First-principles data

According to r2SCAN meta-GGA, calcium tungsten oxide (Ca2WO5) (No. 5) (at 300 K) has a median free path of the heat carriers of 30 nm, a median velocity of the phonons responsible for heat conduction of 2.6 km/s and a τ_median of heat-conducting phonons of 10 ps.